Calculated properties

reaction Rh(CH2CHCHCH2)(Cp)* → Rh(CH2CHCHCH2)* + (Cp)* on Rh(111) precovered with 7.6 CO per nm², 1.57 nm² of surface per periodic cell / rev-vdW-DF2 / dTS(Rh-C), breaking bond: 2.55 Å / transition-state imaginary-mode wavenumber with immobile slab atoms, sign dropped: 28 1/cm / net adsorbate charge at the transition state from Bader analysis: 0.49 e / zero-point energy contribution to the forward activation barrier: -0.04 eV